First-principles data

According to vdW-DF-cx, a sheet of TaMo2S6 (Cm) (2 layers) has a calculated bandgap of 0.00 eV.
At the HSE06 level, tetragonal Ta-Mo compound Ta3Mo (I4/mmm, no. 139) shows a calculated bandgap of 0.00 eV.
According to r2SCAN, the (110) facet of monoclinic Ti8C2N3 (C2/m, no. 12) (10.2 Å slab) has a calculated bandgap of 0.00 eV.
At the HSE06 level, the (11-20) facet of hexagonal cesium lutetium telluride (CsLuTe2) (P63/mmc, no. 194) (11.0 Å slab) shows a calculated bandgap of 2.20 eV.